Computed values

Q: What does r2SCAN+rVV10 with HSE06 band edges give for Pm-3m Ni3Si(111) on P63/mmc GaS(0001) (remark: this method failed a lab check: a barrier's change between two metals on one substrate)?
A: The electron barrier is 0.542 eV and the hole barrier is 1.74 eV.

Task: estimate the r2SCAN+rVV10 with HSE06 band edges result for W(110) (Pm-3n)/SiGe(110) (F-43m) (remark: this method failed a lab check: a barrier's change between two metals on one substrate).
Answer: electron barrier 0.636 eV and hole barrier 0.372 eV

Task: estimate the r2SCAN with HSE06 band edges result for a TaN contact on InGaAs2(110) (remark: this method failed a lab check: a barrier's change between two contacts on one III–V crystal; this method failed a lab check: a barrier's change between two nitrides or other such compounds on Si or Ge).
Answer: electron barrier 0.0935 eV and hole barrier 0.425 eV

Task: estimate the r2SCAN+rVV10 with HSE06 band edges result for Pm-3m Sc3InN(111) on P63mc AlN(0001)A (remark: this method failed a lab check: a barrier's change between two metals on one substrate).
Answer: electron barrier 2.61 eV and hole barrier 3.03 eV

Task: estimate the r2SCAN+rVV10 with HSE06 band edges result for Na(100) (Im-3m)/MgSe2(100) (Pa-3) (remark: this method failed a lab check: a barrier's change between two metals on one substrate).
Answer: electron barrier 1.02 eV and hole barrier 1.64 eV

Task: estimate the r2SCAN with HSE06 band edges result for an Y contact on CdTe(110) (remark: this method failed a lab check: a barrier's change between two contacts on one III–V crystal; this method failed a lab check: a barrier's change between two nitrides or other such compounds on Si or Ge).
Answer: electron barrier -0.0952 eV and hole barrier 1.34 eV

Q: What does r2SCAN+rVV10 with HSE06 band edges give for Pm-3m NbRh3(100) on Fm-3m CaS(100) (remark: this method failed a lab check: a barrier's change between two metals on one substrate)?
A: The electron barrier is 1.10 eV and the hole barrier is 2.30 eV.

Q: What does r2SCAN with HSE06 band edges give for a Ga contact on ZnS(001) (remark: this method failed a lab check: a barrier's change between two contacts on one III–V crystal; this method failed a lab check: a barrier's change between two nitrides or other such compounds on Si or Ge)?
A: The electron barrier is 1.12 eV and the hole barrier is 2.24 eV.

Q: What does r2SCAN with HSE06 band edges give for a C49-TiSi2 contact on Ga2AsP(001) (remark: this method failed a lab check: a barrier's change between two contacts on one III–V crystal; this method failed a lab check: a barrier's change between two nitrides or other such compounds on Si or Ge)?
A: The electron barrier is 1.23 eV and the hole barrier is 0.579 eV.

Q: What does r2SCAN+rVV10 with HSE06 band edges give for ZrC(100) (Fm-3m)/CaO(100) (Fm-3m), fit 2 (remark: this method failed a lab check: a barrier's change between two metals on one substrate)?
A: The electron barrier is 2.80 eV and the hole barrier is 2.51 eV.

Task: estimate the r2SCAN+rVV10 with HSE06 band edges result for a film of RuAl(110) on AlF3(01−12).
Answer: electron barrier 2.01 eV

Task: estimate the r2SCAN+rVV10 with HSE06 band edges result for Ni2B(110) (I4/mcm)/MgO(100) (Fm-3m) (remark: this method failed a lab check: a barrier's change between two metals on one substrate).
Answer: electron barrier 3.19 eV and hole barrier 3.51 eV

Task: estimate the r2SCAN+rVV10 with HSE06 band edges result for P21/m HfTe3(001) on Fm-3m NaCl(100) (remark: this method failed a lab check: a barrier's change between two metals on one substrate).
Answer: electron barrier 4.15 eV and hole barrier 2.54 eV

Q: What does r2SCAN+rVV10 with HSE06 band edges give for the MoSi2(110)/1L-phosphorene contact (remark: this method failed a lab check: a barrier's change between two contacts, against spectra)?
A: The electron barrier is 0.524 eV and the hole barrier is 0.994 eV.

Q: What does r2SCAN+rVV10 with HSE06 band edges give for the Sb(01-12)/1L-InSe contact (remark: this method failed a lab check: a barrier's change between two contacts, against spectra)?
A: The electron barrier is 0.298 eV and the hole barrier is 2.11 eV.

Task: estimate the r2SCAN+rVV10 with HSE06 band edges result for TiTe2(0001) (P-3m1)/ZrCl2(0001) (R3m) (remark: this method failed a lab check: a barrier's change between two metals on one substrate).
Answer: electron barrier 1.17 eV and hole barrier 0.195 eV

Q: What does r2SCAN+rVV10 with HSE06 band edges give for Pt2Ge3(100) (Pnma)/ZrO2(101) (P42/nmc) (remark: this method failed a lab check: a barrier's change between two metals on one substrate)?
A: The electron barrier is 1.86 eV and the hole barrier is 3.83 eV.

Q: What does r2SCAN+rVV10 with HSE06 band edges give for MnIr(110) (P4/mmm)/Ba2HfS4(110) (I4/mmm) (remark: this method failed a lab check: a barrier's change between two metals on one substrate)?
A: The electron barrier is -0.324 eV and the hole barrier is 1.95 eV.

Task: estimate the r2SCAN+rVV10 with HSE06 band edges result for Fm-3m TiC(100) on Fm-3m Li3Sb(110), fit 2 (remark: this method failed a lab check: a barrier's change between two metals on one substrate).
Answer: electron barrier 0.118 eV and hole barrier 0.911 eV

Q: What does r2SCAN+rVV10 with HSE06 band edges give for TiSi(001) (Pnma)/C(111) (Fd-3m), fit 4 (remark: this method failed a lab check: a barrier's change between two metals on one substrate)?
A: The electron barrier is 4.06 eV and the hole barrier is 1.25 eV.

Task: estimate the r2SCAN+rVV10 with HSE06 band edges result for YSb(100) (Fm-3m)/KCl(100) (Fm-3m) (remark: this method failed a lab check: a barrier's change between two metals on one substrate).
Answer: electron barrier 1.19 eV and hole barrier 5.40 eV

Q: What does r2SCAN+rVV10 with HSE06 band edges give for Nb4AlC3(0001) (P63/mmc)/Zr3N4(100) (Pnma) (remark: this method failed a lab check: a barrier's change between two metals on one substrate)?
A: The electron barrier is 0.112 eV and the hole barrier is 1.84 eV.

Q: What does r2SCAN+rVV10 with HSE06 band edges give for the W(110)/1L-SnSe contact (remark: the sheet didn't stay whole; this method failed a lab check: a barrier's change between two contacts, against spectra)?
A: The electron barrier is 0.840 eV and the hole barrier is 0.706 eV.

Task: estimate the r2SCAN+rVV10 with HSE06 band edges result for NbAu2(11-20) (P6/mmm)/BeTe(110) (F-43m) (remark: this method failed a lab check: a barrier's change between two metals on one substrate).
Answer: electron barrier 1.35 eV and hole barrier 1.03 eV

Task: estimate the r2SCAN+rVV10 with HSE06 band edges result for Ti(0001) (P63/mmc)/BaSb2O6(10-11) (P-31m) (remark: this method failed a lab check: a barrier's change between two metals on one substrate).
Answer: electron barrier 0.741 eV and hole barrier 4.12 eV

Task: estimate the r2SCAN with HSE06 band edges result for Gd on CdSe(10-10) (remark: this method failed a lab check: a barrier's change between two contacts on one III–V crystal; this method failed a lab check: a barrier's change between two nitrides or other such compounds on Si or Ge; 4f levels left out).
Answer: electron barrier -0.454 eV and hole barrier 1.87 eV

Task: estimate the r2SCAN with HSE06 band edges result for Sb on InAs(110) (remark: this method failed a lab check: a barrier's change between two contacts on one III–V crystal; this method failed a lab check: a barrier's change between two nitrides or other such compounds on Si or Ge).
Answer: electron barrier -0.538 eV and hole barrier 0.787 eV

Q: What does r2SCAN+rVV10 with HSE06 band edges give for MoP(10-11) (P-6m2)/TiO2(100) (P42/mnm) (remark: this method failed a lab check: a barrier's change between two metals on one substrate)?
A: The electron barrier is 0.521 eV and the hole barrier is 2.85 eV.

Q: What does r2SCAN+rVV10 with HSE06 band edges give for the IrO2(110)/1L-GaTe contact (remark: this method failed a lab check: a barrier's change between two contacts, against spectra)?
A: The electron barrier is 1.25 eV and the hole barrier is 0.869 eV.

Task: estimate the r2SCAN+rVV10 with HSE06 band edges result for Fm-3m Ag(110) on Pnma MoO3(100) (remark: this method failed a lab check: a barrier's change between two metals on one substrate).
Answer: electron barrier 0.269 eV and hole barrier 2.93 eV

Q: What does r2SCAN+rVV10 with HSE06 band edges give for the VN(100)/1L-α-In2Se3 (tetrahedral In down) contact (remark: this method failed a lab check: a barrier's change between two contacts, against spectra)?
A: The electron barrier is 0.0471 eV and the hole barrier is 1.49 eV.

Q: What does r2SCAN with HSE06 band edges give for a HfSi2 contact on InGaAs2(001) (remark: this method failed a lab check: a barrier's change between two contacts on one III–V crystal; this method failed a lab check: a barrier's change between two nitrides or other such compounds on Si or Ge)?
A: The electron barrier is -0.153 eV and the hole barrier is 0.672 eV.